DFT results

At the r2SCAN on HSE06 geometries level, a pair made of an oxygen self-interstitial and silicon at the zirconium position in baddeleyite (zirconia) (charge +1, spin 1/2, about C1 symmetry, nucleus: Zr with 7 O at 2.06 to 2.25 Å, 3.01 Å from the atom with the most spin) (remark: the isotropic part is numerically unsure by about 3 MHz; the isotropic part lacks core polarization; in a test radical the isotropic part was over 25% off the all-electron value) shows an a<sub>iso</sub>(⁹¹Zr) of -5.88 MHz.

At the r2SCAN on HSE06 geometries level, F on O's site next to F on O's site in ZrSiO4 (I41/amd) (charge +1, spin 1/2, about C2 symmetry, nucleus: Zr with 6 O at 2.14 to 2.33 Å and 2 F at 2.32 Å, with the most spin) (remark: hardly checked against measurements for such a metal; this charge is never the stable one; much of the isotropic part may be the PAW potential's error; the isotropic part is numerically unsure by about 3 MHz; the orbital term is left out, and may be large; the isotropic part lacks core polarization; in a test radical the isotropic part was over 25% off the all-electron value) shows an a<sub>iso</sub>(⁹¹Zr) of 188 MHz.

At the PBEsol on HSE06 geometries level, a pair made of titanium at the hafnium position and gallium at the hafnium position in HZO (HfZrO<sub>4</sub>) (Pc) (polar orthorhombic phase, Hf and Zr in alternate (001) planes, charge 0, spin 1/2, about C1 symmetry, nucleus: Zr with 7 O at 2.03 to 2.25 Å, 2.18 Å from the atom with the most spin) (remark: hardly checked against measurements for such a metal; a lower, rearranged state exists; the isotropic part is numerically unsure by about 3 MHz; the isotropic part lacks core polarization) shows an a<sub>iso</sub>(⁹¹Zr) of 4.17 MHz.

According to r2SCAN on HSE06 geometries, a pair made of zirconium at the gallium position and iron at the gallium position in beta-gallium oxide (C2/m) (charge +1, spin 5/2, on the Ga site with 6 O at a mean 2.00 Å and the Ga site with 6 O at a mean 2.00 Å, about C1 symmetry, nucleus: Zr with 6 O at 2.01 to 2.17 Å, part of the defect, 3.13 Å from the atom with the most spin) (remark: hardly checked against measurements for such a metal; the isotropic part is numerically unsure by about 3 MHz; the isotropic part lacks core polarization; in a test radical the isotropic part was over 25% off the all-electron value) has an a<sub>iso</sub>(⁹¹Zr) of -1.36 MHz.

At the r2SCAN on HSE06 geometries level, a pair made of zirconium at the hafnium position and fluorine at the oxygen position in orthorhombic hafnium oxide (HfO<sub>2</sub>) (Pca2<sub>1</sub>) (charge 0, spin 1/2, on the O site with 3 Hf at a mean 2.10 Å, about C1 symmetry, nucleus: Zr with 6 O at 2.10 to 2.38 Å and 1 F at 2.21 Å, part of the defect and with the most spin) (remark: hardly checked against measurements for such a metal; much of the isotropic part may be the PAW potential's error; the isotropic part is numerically unsure by about 3 MHz; the electron may be partly the host's own; the orbital term is left out, and may be large; the isotropic part lacks core polarization; in a test radical the isotropic part was over 25% off the all-electron value) shows an a<sub>iso</sub>(⁹¹Zr) of 82.4 MHz.

According to PBEsol on HSE06 geometries, zirconium at the gallium position in gallium arsenide (GaAs) (charge 0, spin 1/2, about D2 symmetry, nucleus: Zr with 4 As at 2.61 Å, part of the defect and with the most spin) (remark: hardly checked against measurements for such a metal; much of the isotropic part may be the PAW potential's error; the isotropic part is numerically unsure by about 3 MHz; the orbital term is left out, and may be large; the isotropic part lacks core polarization) has an a<sub>iso</sub>(⁹¹Zr) of 39.2 MHz.

At the DD-PBE0 on HSE06 geometries level, a pair made of zirconium at the aluminum position and zinc at the aluminum position in aluminum nitride (AlN) (charge +1, spin 1/2, about Cs symmetry, nucleus: Zr with 5 N at 2.03 to 2.93 Å, part of the defect, 4.98 Å from the atom with the most spin) (remark: the isotropic part is numerically unsure by about 3 MHz; the isotropic part lacks core polarization) shows an a<sub>iso</sub>(⁹¹Zr) of -9.80 MHz.

At the PBEsol on HSE06 geometries level, a pair made of an interstitial sodium atom and zirconium at the silicon position in α-quartz silica (P3<sub>2</sub>21) (charge 0, spin 1/2, about C1 symmetry, nucleus: Zr with 4 O at 1.97 to 2.06 Å, part of the defect and with the most spin) (remark: hardly checked against measurements for such a metal; this charge is never the stable one; much of the isotropic part may be the PAW potential's error; the isotropic part is numerically unsure by about 3 MHz; the orbital term is left out, and may be large; the isotropic part lacks core polarization) shows an a<sub>iso</sub>(⁹¹Zr) of -228 MHz.